According to r2SCAN meta-GGA, AlN (space group P6$_3$mc) (wurtzite, (0001)[1$\bar{1}$00] shear under constant 2 GPa hydrostatic tension, other stress components relaxed, stress and strain relative to the hydrostatic state) (remark: not checked against measurements) has an ideal shear strength τ$_{max}$ (first peak of true stress vs. strain) of 22.4 GPa and an engineering shear strain γ at the ideal shear strength of 29.6 %.

At the DFT (PBEsol) level, ordered As-for-Si substitution (1 per 32 Si sites) in Si (space group Fd$\bar{3}$m) (charge-neutral Si$_{31}$As cell with I$\bar{4}$3m symmetry, sheared on the (111) plane in the [11$\bar{2}$] direction, remaining stresses relaxed to zero) (remark: not checked against measurements; earlier instabilities weren't tested) shows an ideal shear strength τ$_{max}$ (first peak of true stress vs. strain) of 6.42 GPa, an engineering shear strain γ at the ideal shear strength of 25.9 % and an ideal shear strength change (τ$_{alloy}$ − τ$_{host}$)/τ$_{host}$ of -4.2 %.

At the RPBE level, ordered Sb-for-As substitution (1 per 8 As sites) in GaAs (space group F$\bar{4}$3m) (charge-neutral Ga$_8$As$_7$Sb cell with F$\bar{4}$3m symmetry, sheared on the (111) plane in the [11$\bar{2}$] direction, remaining stresses relaxed to zero) (remark: not checked against measurements; earlier instabilities weren't tested) shows an ideal shear strength τ$_{max}$ (first peak of true stress vs. strain) of 4.80 GPa, an engineering shear strain γ at the ideal shear strength of 29.8 % and an ideal shear strength change (τ$_{alloy}$ − τ$_{host}$)/τ$_{host}$ of -9.4 %.